First-principles data

RbCdBiBr6 (P312)
functional: PET-OMAD-S (machine-learned potential)
formation energy: -1.1 eV per atom

CaPtO3 (P63mc)
functional: r²SCAN
formation energy: -1.6 eV per atom

GeSeS (P4/mbm)
functional: HSE06
formation energy: 0.1 eV per atom

Li3TeS3F (R3m)
functional: r²SCAN
formation energy: -1.4 eV per atom

LiSeAsO (Cm)
functional: r²SCAN
formation energy: -1.0 eV per atom

Zr2Ta2NbFe (C2/m)
functional: RPA@r2SCAN
formation energy: -0.1 eV per atom

C2N2O6Se2 (C2/c)
functional: rVV10
formation energy: -0.2 eV per atom

HfFeZn4 (F-43m)
functional: PBEsol
formation energy: -0.1 eV per atom